DFT results

Compound	Case	Method	Remark	Thermodynamically stable charge state for EF at the In₀.₅Ga₀.₅As valence band maximum [e]	Stable charge state at the CBM of In₀.₅Ga₀.₅As [e]
arsenic dangling bond with two Ga and one In back-bond neighbors near the interface between Al₂O₃ and In₀.₅Ga₀.₅As(110)	distance into In₀.₅Ga₀.₅As from interface 1: 0.6 Å (upper (110) face of In₀.₅Ga₀.₅As, Al₂O₃ overlayer)	HSE06 hybrid DFT	one site in one model; shallow levels aren't counted; the defect moves or rebonds away from this site; a charge may be bound only by the small cell	0.00	-1